Calculated properties

[GGA-PBEsol] fcc Cu Σ5(001) twist GB with Ru solute, dopant on Cu site, 1.56 dopant atoms/nm² (remark: the functionals differ on the solute's moment): Ru solute magnetic moment = 0.00 μB